DFT results

TbTaO4 (terbium orthotantalate) (C2/c), O vacancy (V_O), 8f site at (0.24, 0.47, 0.21), most favorable growth conditions for the defect by r2SCAN with HSE06 band edges -> formation energy at the VBM for charge state +2 -5.54 eV, formation energy at the VBM for charge state +1 -2.12 eV, formation energy at the VBM for charge state 0 1.72 eV, formation energy at the VBM for charge state -1 6.83 eV, formation energy at the VBM for charge state -2 12.42 eV
CdAlSbS (R3m), Mg on Al's site, in the growth that favours it most by r2SCAN+rVV10 with HSE06 band edges -> formation energy for EF in the middle of the band gap 1.83 eV
intermetallic Ca2IrZn (R3m) by r2SCAN+rVV10 -> V/N 27.5 Å³/atom
strontianite (strontium carbonate) (Pnma), N dopant on an O site (N_O), 4c position, (x, y, z) = (0.1, 0.25, 0.59) by HSE06 (remark: further charges may be stable) -> (0/-) thermodynamic transition level above the valence band edge 3.06 eV, (0/-) thermodynamic transition level below the conduction band edge 3.38 eV
cubic boron monoarsenide (F-43m), Be-Be pair (Be_B–Be_B) by HSE06 -> pair binding energy for Be_B′ + Be_B′ + 2 h⁺ -> (Be_B–Be_B)^× (positive = bound) 0.15 eV, pair binding energy for Be_B′ + Be_B′ + h⁺ -> (Be_B–Be_B)′ (positive = bound) 0.01 eV, pair binding energy for Be_B′ + Be_B′ -> (Be_B–Be_B)′′ (positive = bound) -0.44 eV
cadmium beryllium oxide (Cd2BeO3) (Cmc2_1), (100) slab, top layer BeO, then O, from the bulk band edges by HSE06 -> CBM depth below vacuum 5.37 eV
Al2Ag2Te3Se (C2), (20-1) slab, top layer Ag, then Se, from the bulk band edges by r2SCAN+rVV10 -> CBM depth below vacuum 3.82 eV
terbium aluminum silicide (Tb2Al3Si2) (C2/m), (010) slab, top layer Tb2Al3Si2, then Tb2Al3Si2 by r2SCAN -> specific surface energy 1.34 J/m²
SnBe2SiAs4 (I-4), Be antisite on the Si site (Be_Si), optimal growth conditions for forming the defect by r2SCAN with HSE06 band edges (remark: further charges may be stable) -> formation energy at the VBM for charge state -1 1.41 eV, formation energy at the VBM for charge state -2 1.54 eV
Ag2GeO3 (silver metagermanate) (P2_12_12_1), (001) slab, top layer Ag, then O by r2SCAN -> specific surface energy 0.82 J/m²
smirnite (Bi2O5Te), (120) slab, top layer Te, then BiO by r2SCAN+rVV10 -> specific surface energy 0.62 J/m²
Ca4Ir0.25Pt0.75O6 (R-3c), substitutionally disordered alloy by HSE06 -> computed electronic band gap 1.64 eV
ScPtxNi1−xSn (x = 0.476) (P-62m), substitutionally disordered alloy by r2SCAN -> mean nearest-neighbor Sc–Pt bond distance 2.89 Å, mean nearest-neighbor Sc–Ni bond distance 2.88 Å, mean nearest-neighbor Pt–Sn bond distance 2.74 Å, mean nearest-neighbor Ni–Sn bond distance 2.65 Å
K2CaZr(C2O4)4·8H2O (I-4), (100) surface, ending in O over O (out of 3 O), C, half a plane of H, C, 2 O (out of 3 O), O, 2 H, 2 O and O, from the bulk band edges by HSE06 -> ionization potential (IP) 8.30 eV
strontium iron tungsten oxide (Sr3Fe2WO9) (C2/m), (100) slab, top layer O, then O, from the bulk band edges by r2SCAN+U -> ionization potential (IP) 5.77 eV
Al2Se3 (Cc), interstitial H, in the growth that favours it most by r2SCAN+rVV10 with HSE06 band edges -> formation energy at the VBM for charge state +1 0.02 eV, formation energy at the VBM for charge state -1 3.03 eV
Ba2P2TeO9 (P-1), K dopant on a Ba site (K_Ba), crystallographic site 2i, (x, y, z) = (0.37, 0.81, 0.42) by r2SCAN with HSE06 band edges (remark: further charges may be stable) -> N_unpaired (q = 0) 1, N_unpaired (q = -1) 0.00
intermetallic NiPd2Pt2 (I4/mmm), neutral Pd vacancy (V_Pd), Pd-rich conditions by r2SCAN -> formation energy without structural relaxation 1.40 eV, net magnetic moment change Δμ -0.2 μB
intermetallic Ca3Rh4Al12 (P6_3/mmc), (10-11) slab, top layer Al, then 4 Al by r2SCAN -> workfunction 3.92 eV
MgCu4Sn-type Ni4MgLa, (110) slab, top layer LaMgNi2, then 2 Ni by r2SCAN -> workfunction 2.92 eV
indium aluminum nitride (InAlN2) (Pna2_1), neutral In vacancy (V_In), In-rich conditions by r2SCAN -> formation energy without structural relaxation 6.77 eV, net magnetic moment change Δμ 3 μB
strontium zinc bismuth phosphide (Sr2ZnBiP) (P2_1/m), O dopant on a Bi site (O_Bi), optimal growth conditions for forming the defect by r2SCAN+rVV10 with HSE06 band edges -> formation energy for EF in the middle of the band gap 2.95 eV
4H-carborundum (P6_3mc), Sr dopant on a C site (Sr_C), 2a site at x = 0, y = 0, z = 0.19, growth conditions giving the lowest defect formation energy by r2SCAN with HSE06 band edges (remark: further charges may be stable) -> formation energy at the VBM for charge state -2 19.50 eV
rubidium manganese fluoride (Rb3MnF5) (I4/mcm), neutral F vacancy (V_F), lattice site 16l, (x, y, z) = (0.15, 0.65, 0.35), fluorine-rich environment by r2SCAN+U -> E_form 5.57 eV
barium tin oxide (Ba2Sn3O8) (C2/m), Sn self-interstitial (Sn_i), optimal growth conditions for forming the defect by r2SCAN with HSE06 band edges -> formation energy at the VBM for charge state +4 -7.25 eV
CdCu2SiSe3S (Cm), (001) slab, top layer a half-occupied layer of Cu, then Se, from the bulk band edges by r2SCAN -> CBM depth below vacuum 4.02 eV
Hf2CuSb3 (P-4m2), (100) surface, ending in half a plane of HfSb2 over HfCuSb by r2SCAN -> isotropic surface stress f (tensile positive) -1.5 N/m
magnesium aluminum sulfide (Mg2Al2S5) (P-3m1), Mg antisite on the Al site (Mg_Al) by DD-RSH-CAM (remark: further charges may be stable) -> (+/0) thermodynamic transition level above the valence band edge 0.40 eV, (+/0) thermodynamic transition level below the conduction band edge 3.27 eV, (0/-) thermodynamic transition level above the valence band edge 0.76 eV, (0/-) thermodynamic transition level below the conduction band edge 2.90 eV
monoclinic lithium hexafluorotitanate(III), (110) slab, top layer 3 F (out of 4 F), then 2 F, from the bulk band edges by r2SCAN+U -> CBM depth below vacuum 2.71 eV
cesium magnesium hydride (Cs4Mg3H10) (Cmce), Zn dopant on a Mg site (Zn_Mg), 4a site (0, 0, 0), in equilibrium with the host's decomposition products by r2SCAN with HSE06 band edges -> formation energy for EF in the middle of the band gap 1.30 eV
indium aluminum antimonide (In2AlSb3) (I-4m2), (001) slab, top layer a half-occupied layer of In, then Sb and Al, from the bulk band edges by HSE06 -> CBM depth below vacuum 3.69 eV
TlSbTe2 (thallium antimony ditelluride) (R-3m), (0001) slab, top layer a half-occupied layer of Tl, then Te, from the bulk band edges by r2SCAN+rVV10 -> ionization potential (IP) 3.69 eV